Computed values

RbK2TlBr4 in P2/m
functional: r2SCAN
shortest center-to-vertex distance in the Rb coordination polyhedron: 3.410 angstrom
longest Rb bond length in the first coordination shell: 3.413 angstrom

monoclinic Rb2NaRhI4Br2 in C2/m, monoclinic
functional: r2SCAN
shortest center-to-vertex distance in the Rb coordination polyhedron: 3.449 angstrom
longest Rb bond length in the first coordination shell: 3.966 angstrom

monoclinic KRbTl2O2 in Cm, monoclinic
functional: r2SCAN
shortest center-to-vertex distance in the Rb coordination polyhedron: 2.794 angstrom
longest Rb bond length in the first coordination shell: 2.847 angstrom

monoclinic RbAg2AuS2 in C2/m, monoclinic
functional: r2SCAN
shortest center-to-vertex distance in the Rb coordination polyhedron: 3.569 angstrom
longest Rb bond length in the first coordination shell: 4.167 angstrom

Cs2RbTlPd2S4 in Cm
functional: r2SCAN
shortest center-to-vertex distance in the Rb coordination polyhedron: 3.488 angstrom
longest Rb bond length in the first coordination shell: 4.472 angstrom